Computed values

According to HSE06, C₁₁H₇NO₂ in P1̄, No. 2 has a calculated direct gap Eg^dir of 2.75 eV and a calculated band gap in the presence of spin-orbit coupling of 2.72 eV.